DFT results

DFT (r2SCAN) run on ScMnCu4Al2 (P4/mmm) finished: magnetic moment = 0.46 μB/atom
r2SCAN+rVV10 run on NaPbErCl6 (P-31c) (remark: 4f levels left out) finished: computed band gap = 4.38 eV
DFT (r2SCAN) run on Hf3CoPd2Al3 (P-62m) finished: formation energy = -0.66 eV/atom
DFT (r2SCAN) run on LaRuAs2 (I4/mmm) finished: plasma frequency = 3.81 eV, rms Fermi velocity = 6.07 ×10⁵ m/s, resistivity times mean free path = 24.7 ×10⁻¹⁶ Ω m², lowest plasma frequency = 1.44 eV, highest plasma frequency = 4.55 eV, resistivity times mean free path along best axis = 18.0 ×10⁻¹⁶ Ω m²
DFT (r2SCAN) run on Ba2PbIrO6 (C2/m), Mössbauer hyperfine parameters of 193Ir finished: isomer shift against Ir metal (Ir) = 0.79 mm/s
DFT (r2SCAN) run on IrNb4S8 (P6_3/mmc) finished: reflectance (450 nm) = 39 %, reflectance (550 nm) = 41 %, reflectance (633 nm) = 37 %, reflectance (650 nm) = 37 %
DFT (r2SCAN) run on Ca8Mg2Al (Imm2) finished: reflectance (450 nm) = 63 %, reflectance (550 nm) = 62 %, reflectance (633 nm) = 66 %, reflectance (650 nm) = 68 %
DFT (r2SCAN) run on Sc4BBr5 (C2/m) finished: states at the Fermi level = 0.44 per eV per atom